Crystal & Space group & Case & Method & Remark & Defect formation enthalpy ΔH$_f$ [eV] \\
\hline
GaAlSe3 & - & neutral Al-on-Ga antisite in a sheet, 60-atom cell, from the pure elements & rMS-RPBEl & doubtful: it includes the strain energy of another functional's geometry & -0.76 \\
orthorhombic Rb$_2$PdF$_3$Cl & Amm2, no. 38 & neutral V$_{Cl}$ center, 28 atoms per supercell, pure elements as reference & OFR2 & doubtful: it includes the strain energy of another functional's geometry & 2.70 \\
CdIn2SiAs4 & I-42m & neutral Cd-on-In antisite, 32-atom cell, from the pure elements & SG4 & doubtful: it includes the strain energy of another functional's geometry & 0.83 \\
Fe3Ir13 & Amm2 & neutral Ir vacancy (site 2 of 7), 32-atom cell, Ir-rich & PET-OMat-S (machine-learned potential) & - & 1.94 \\
orthorhombic Au$_5$Ag$_6$Sn & Immm, no. 71 & neutral V$_{Au}$ center (site 2 of 3), 36 atoms per supercell, pure elements as reference & DFT-LDA & doubtful: it includes the strain energy of another functional's geometry & 1.58 \\
triclinic Rh$_3$CoNi$_3$Al$_7$ & P1, no. 1 & neutral V$_{Ni}$ center (next to 8 Al, 2 Ni and 4 Rh), 28 atoms per supercell, pure elements as reference & hybrid DFT (HSE06) & doubtful: it includes the strain energy of another functional's geometry & -0.48 \\
tetragonal BaAg$_2$CuF$_8$ & I$\bar{4}$, no. 82 & neutral V$_{Ag}$ center (4-fold site), 24 atoms per supercell, pure elements as reference & DFT (PBEsol) & - & 3.39 \\
trigonal AuSnSb & P3m1, no. 156 & neutral Sn$_{Sb}$ center, 27 atoms per supercell, pure elements as reference & TM & doubtful: it includes the strain energy of another functional's geometry & -0.16 \\
orthorhombic CdHgZn$_2$Te$_4$ & Pmm2, no. 25 & neutral V$_{Zn}$ center, 32 atoms per supercell, pure elements as reference & PET-MAD-S 1.6 (machine-learned potential) & - & 2.18 \\
triclinic polonium monosulfide & P1, no. 1 & neutral O$_{i}$ center, 24-atom simulation cell, S-rich chemical potentials & WC & doubtful: it includes the strain energy of another functional's geometry & -0.23 \\
orthorhombic Ba$_3$Sr & Cmcm, no. 63 & neutral V$_{Sr}$ center, 32-atom simulation cell, Sr-rich chemical potentials & DFT (r2SCAN) & - & 1.06 \\
WN & Pm-3m & neutral W vacancy, 48-atom cell, N-rich & r2SCAN+rVV10+SOC & - & 3.30 \\
tetragonal Fe$_2$Pt$_2$PdNi$_3$ & P4mm, no. 99 & neutral V$_{Fe}$ center (next to 4 Ni, 4 Pd and 4 Pt), 32 atoms per supercell, pure elements as reference & SevenNet-0 (machine-learned potential) & - & 1.19 \\
Au2Ag2In & R3m & neutral Au vacancy (next to 9 Au and 3 In), 35-atom cell, from the pure elements & DFT (r2SCAN) & - & 0.26 \\
tetragonal LaScZn$_2$ & P4/mmm, no. 123 & neutral Zn$_{i}$ center, 32 atoms per supercell, pure elements as reference & DFT-LDA & doubtful: it includes the strain energy of another functional's geometry & 0.97 \\
hexagonal HfTa$_2$Nb$_3$N$_6$ & P$\bar{6}$m2, no. 187 & neutral Hf$_{Ta}$ center, 48 atoms per supercell, pure elements as reference & AM05 & doubtful: it includes the strain energy of another functional's geometry & -1.08 \\
trigonal Zr$_6$NO & P$\bar{3}$1c, no. 163 & neutral V$_{N}$ center, 32 atoms per supercell, pure elements as reference & DFT (PBEsol) & - & 4.08 \\
tetragonal PdCuIn$_4$ & I422, no. 97 & neutral V$_{Pd}$ center, 24 atoms per supercell, pure elements as reference & WC & doubtful: it includes the strain energy of another functional's geometry & 1.58 \\
Cu2SiSe3 & Imm2 & neutral Se vacancy (next to 3 Cu and 1 Si), 30-atom cell, from the pure elements & DFT (r2SCAN) & - & 2.18 \\
orthorhombic Ba$_2$Au$_3$Ge & Pmm2, no. 25 & neutral Ge$_{Au}$ center (next to 1 Au and 2 Ge), 24 atoms per supercell, pure elements as reference & hybrid DFT (HSE06) & doubtful: it includes the strain energy of another functional's geometry & 0.26 \\
Ta3Ru & Pm-3n & neutral Ta vacancy, 32-atom cell, Ta-rich & DFT (r2SCAN) & - & 3.80 \\
monoclinic K$_2$NaInAs$_2$ & C2/c, no. 15 & neutral In$_{K}$ center, 24 atoms per supercell, pure elements as reference & DFT (r2SCAN) & - & 1.51 \\
Ca3AuIn3Ge2 & P31m & neutral Ge vacancy, 27-atom cell, from the pure elements & SevenNet-l3i5 (machine-learned potential) & - & 0.74 \\
YOs2Si2 & I4/mmm & neutral Si vacancy, 25-atom cell, from the pure elements & hybrid DFT (HSE06) & doubtful: it includes the strain energy of another functional's geometry & 5.24 \\